DFT results

HSE06 predicts that a selenium dopant on an oxygen site in baddeleyite-type HfO₂ (at the O site with 4 Hf neighbors (average distance 2.20 Å), spin moment 0 μB in the +4 charge state and 1 μB in the +3 charge state, with the +3 charge state in a metastable structure) (remark: it has rearranged away from the named sites; one charge is never the lowest (negative U); such energies were too low in their lab check) has a vertical emission energy if radiative (electron capture at charge +4) of 1.10 eV and a vertical photoionization energy (electron release from charge +3) of 5.25 eV.